formula; symmetry; functional; result
Na2PbF6; P-31m; DFT-r2SCAN; "Vzz(Na) -0.025 ×10²¹ V/m²; ηQ(Na) 0.00; Na quadrupolar coupling constant CQ (absolute value) 0.062 MHz; max. NQR freq. (Na) 0.031 MHz; Vzz(Pb) 0.66 ×10²¹ V/m²; ηQ(Pb) 0.00"
AgNa₃F₆; P2₁/c; DFT-r2SCAN; "Vzz(Ag) -0.74 ×10²¹ V/m²; ηQ(Ag) 0.22"
Be₂RaSi₂O₇; Pmn2₁; DFT-r2SCAN; "Vzz(Si) 2.48 ×10²¹ V/m²; ηQ(Si) 0.48"
Zr5NbFe4; P4/mmm; DFT-r2SCAN; "Vzz(Nb) 1.46 ×10²¹ V/m²; ηQ(Nb) 0.00; Nb quadrupolar coupling constant CQ (absolute value) 11.3 MHz; max. NQR freq. (Nb) 1.88 MHz"
Al₂MnCa₂Si₃O₁₃; P2₁/m; r2SCAN+U; "Vzz(Mn) 7.75 ×10²¹ V/m²; ηQ(Mn) 0.49; Mn quadrupolar coupling constant CQ (absolute value) 61.8 MHz; max. NQR freq. (Mn) 17.8 MHz"
AuPd₃La₂Sb₄; P4̄m2; DFT-r2SCAN; "Vzz(La) -0.97 ×10²¹ V/m²; ηQ(La) 0.49; La quadrupolar coupling constant CQ (absolute value) 4.85 MHz; max. NQR freq. (La) 1.01 MHz"
SrBa₂TeO₆; C2/m; DFT-r2SCAN; "Vzz(Ba) -3.91 ×10²¹ V/m²; ηQ(Ba) 0.74; Ba quadrupolar coupling constant CQ (absolute value) 22.3 MHz; max. NQR freq. (Ba) 12.1 MHz; Vzz(Sr) -1.22 ×10²¹ V/m²; ηQ(Sr) 0.75"
InOBr; Pmmn; r2SCAN+rVV10; "Vzz(In) -6.27 ×10²¹ V/m²; ηQ(In) 0.72; In quadrupolar coupling constant CQ (absolute value) 117 MHz; max. NQR freq. (In) 18.7 MHz; Vzz(O) 3.07 ×10²¹ V/m²; ηQ(O) 0.41"
ScHf2Zr4; R-3m; DFT-r2SCAN; "Vzz(Sc) -0.54 ×10²¹ V/m²; ηQ(Sc) 0.00; Sc quadrupolar coupling constant CQ (absolute value) 2.87 MHz; max. NQR freq. (Sc) 0.615 MHz; Vzz(Hf) 12.5 ×10²¹ V/m²; ηQ(Hf) 0.00"
B2S3; R-3c; r2SCAN+rVV10; "Vzz(B) 2.33 ×10²¹ V/m²; ηQ(B) 0.00; B quadrupolar coupling constant CQ (absolute value) 2.28 MHz; max. NQR freq. (B) 1.14 MHz; Vzz(S) 11.7 ×10²¹ V/m²; ηQ(S) 0.12"
Er₅B₂O₆F₉; C2/c; DFT-r2SCAN; "Vzz(B) 2.92 ×10²¹ V/m²; ηQ(B) 0.05; B quadrupolar coupling constant CQ (absolute value) 2.86 MHz; max. NQR freq. (B) 1.43 MHz"
Pd₁₁SrSi; C2/m; DFT-r2SCAN; "Vzz(Sr) -0.78 ×10²¹ V/m²; ηQ(Sr) 0.93; Sr quadrupolar coupling constant CQ (absolute value) 5.78 MHz; max. NQR freq. (Sr) 0.892 MHz; Vzz(Si) -4.98 ×10²¹ V/m²; ηQ(Si) 0.87"
Mo₆InTe₆; C2/m; r2SCAN+rVV10; "Vzz(In) -7.27 ×10²¹ V/m²; ηQ(In) 0.07; In quadrupolar coupling constant CQ (absolute value) 136 MHz; max. NQR freq. (In) 22.6 MHz"
NaMgSO₄F; C2/c; DFT-r2SCAN; "Vzz(Na) -1.54 ×10²¹ V/m²; ηQ(Na) 0.81; Na quadrupolar coupling constant CQ (absolute value) 3.87 MHz; max. NQR freq. (Na) 2.14 MHz; Vzz(Mg) -2.74 ×10²¹ V/m²; ηQ(Mg) 0.28"
K2ZnP2O7; P42/mnm; DFT-r2SCAN; "Vzz(Zn) 4.61 ×10²¹ V/m²; ηQ(Zn) 0.00; Zn quadrupolar coupling constant CQ (absolute value) 13.6 MHz; max. NQR freq. (Zn) 4.08 MHz; Vzz(P) 6.25 ×10²¹ V/m²; ηQ(P) 0.42"
CuPd₄Ti; C2/m; DFT-r2SCAN; "Vzz(Ti) -1.52 ×10²¹ V/m²; ηQ(Ti) 0.47; Ti quadrupolar coupling constant CQ (absolute value) 9.08 MHz; max. NQR freq. (Ti) 1.90 MHz; Vzz(Cu) 3.98 ×10²¹ V/m²; ηQ(Cu) 0.39"
Ga₂Ir₇La₃; R3̄m; DFT-r2SCAN; "Vzz(Ga) -9.62 ×10²¹ V/m²; ηQ(Ga) 0.00; Ga quadrupolar coupling constant CQ (absolute value) 39.8 MHz; max. NQR freq. (Ga) 19.9 MHz"
SnCrO₄; I4̄m2; r2SCAN+U; "Vzz(Cr) -9.12 ×10²¹ V/m²; ηQ(Cr) 0.00; Cr quadrupolar coupling constant CQ (absolute value) 33.1 MHz; max. NQR freq. (Cr) 16.5 MHz; Vzz(Sn) 10.8 ×10²¹ V/m²; ηQ(Sn) 0.00"
ordered Sc₃SiTe₀.₅Se₁.₅; C2/m; DFT-r2SCAN; "Vzz(Si) -0.55 ×10²¹ V/m²; ηQ(Si) 0.23; Vzz(Te) 3.11 ×10²¹ V/m²; ηQ(Te) 0.40"
Sc4GaC2Sb; P-6m2; DFT-r2SCAN; "Vzz(Sb) -36.4 ×10²¹ V/m²; ηQ(Sb) 0.00; Sb quadrupolar coupling constant CQ (absolute value) 477 MHz; max. NQR freq. (Sb) 143 MHz"
HfAgKS₃; P2₁/m; DFT-r2SCAN; "Vzz(K) -1.09 ×10²¹ V/m²; ηQ(K) 0.58; K quadrupolar coupling constant CQ (absolute value) 1.59 MHz; max. NQR freq. (K) 0.836 MHz; Vzz(Ag) -1.57 ×10²¹ V/m²; ηQ(Ag) 0.57"
PdSr; Pnma; DFT-r2SCAN; "Vzz(Sr) -4.19 ×10²¹ V/m²; ηQ(Sr) 0.31; Sr quadrupolar coupling constant CQ (absolute value) 30.9 MHz; max. NQR freq. (Sr) 5.11 MHz; Vzz(Pd) 6.55 ×10²¹ V/m²; ηQ(Pd) 0.45"
PaHSeCl; R3m; r2SCAN+rVV10; "Vzz(Cl) -0.51 ×10²¹ V/m²; ηQ(Cl) 0.00; Cl quadrupolar coupling constant CQ (absolute value) 1.00 MHz; max. NQR freq. (Cl) 0.501 MHz"
(C4H8O2S2)(C4H6O4); P-1; r2SCAN+rVV10; "Vzz(S) -19.6 ×10²¹ V/m²; ηQ(S) 0.39; S quadrupolar coupling constant CQ (absolute value) 33.0 MHz; max. NQR freq. (S) 16.9 MHz"